{"compound": "Ba3GaS4Br", "space_group": "#140", "method": "r2SCAN+rVV10", "ω_max(Γ) without LO-TO splitting [cm-1]": 355, "Raman shift of the strongest line from 120 to 400 cm⁻¹ [cm-1]": 355, "Raman scattering efficiency of the strongest peak in the 120–400 cm⁻¹ range [10⁻⁹ per cm and steradian]": 209.8, "Raman efficiency summed over all non-longitudinal modes between 120 and 400 cm⁻¹ [10⁻⁹ per cm and steradian]": 493.9, "fraction of the full spectrum's integrated Raman intensity due to the strongest line from 120 to 400 cm⁻¹ [%]": 38}
{"compound": "CuInHfO4", "space_group": "#160", "method": "DFT (r2SCAN)", "ω_max(Γ) without LO-TO splitting [cm-1]": 935}